Simulation summary

Within learned potential, on a structure that it relaxed and DFT didn't, the (2-1-13) surface of Fe8Ga (R-3) (slab: large) is found to have a MLIP adsorption energy of O (MLIP-relaxed structure, no DFT relaxation) of -0.88 eV.

Interstitial O in Fe5Ga (Cmmm) was studied in r²SCAN, where its binding energy of a single interstitial O atom equals 1.22 eV, its ΔV_rel(O_i) equals 10.8 Å^3 and its change in total magnetic moment of the cell on adding one O atom equals 0.89 Bohr magnetons.

Within r²SCAN, a (010)-oriented B16MoW15 surface (C2, monoclinic) is found to have an E_surf of 2.63 J m-2.

Cu24Mo4Se32TcTi3 (I-42m, tetragonal) was studied in r²SCAN, where its formation energy equals -0.49 eV per atom.

Within r2SCAN+rVV10, As2SrZn2 (P-3m1, trigonal) is found to have a mean atomic volume of 22.1 Å³ per atom.

Within r²SCAN, a (110)-oriented InRu2V surface (Fm-3m, cubic) is found to have an E_surf of 2.07 J m-2.

Within r²SCAN, GdRh3 (Pm-3m) is found to have a G of 76 GPa and an E-modulus of 198 GPa.

CGa3N3Si (P3m1, trigonal) was studied in r²SCAN, where its formation energy equals -0.57 eV per atom.

Within a hydrogen-like model (on r2SCAN's band mass), a Ge-on-B substitution in wurtzite BP (P63mc, hexagonal) (remark: a hydrogen-like estimate) is found to have an EC − ED (HSE06) of 0.06 eV and a deepest defect level from the nearest band edge (HSE06) of 0.06 eV.

AsCuGa2Te2 (I-4m2, tetragonal) was studied in HSE06, where its computed bandgap equals 0.94 eV.

Within band alignment (HSE06, as a correction to r2SCAN), a (100)-oriented GeHfO4 surface (I41/amd, tetragonal) is found to have a ΔEc relative to GaAs (HSE06) of 1.16 eV, a HSE06 VBO for holes coming from GaAs of 3.78 eV and a lower of the electron and hole barriers from GaAs (HSE06, most stable facet) of 1.16 eV.

Within r2SCAN+rVV10, harmonic, Ni2Se (Cmcm, orthorhombic) is found to have a softest optical mode frequency at the Γ point (r2SCAN, negative for an unstable mode) of 102 cm^-1, a highest Γ-point phonon frequency without LO-TO splitting (r2SCAN) of 303 cm^-1, a r2SCAN minimum phonon frequency ω_min over cell-doubling modes (< 0 if imaginary) of 25 cm^-1, a frequency of the most unstable phonon mode from r2SCAN (negative, or 0 if all modes are stable) of 0 cm^-1, a r²SCAN maximum phonon frequency ω_max of 330 cm^-1 and a phonon DOS centroid (r2SCAN) of 190 cm^-1.